crystal	space group	system	functional	remark	mean density of states in a window of roughly ±0.4 eV centred on EF [states/eV per atom]
C₆H₁₄AgN₄O₁₂	P1̄	+1% biaxial strain in the (001) plane	rVV10	doubtful: the average over energy may be far from the value at the Fermi level itself, and can even change the other way	0.107